Calculated properties

B3LYP-D4/C-PCM with no outer waters run on dication [CeO(H2O)6]²⁺ in water, pentagonal bipyramidal, singlet finished: r(Ce-oxo) = 1.826 Å, length of the shortest Ce–OH₂ bond = 2.548 Å, longest Ce–water bond distance = 2.571 Å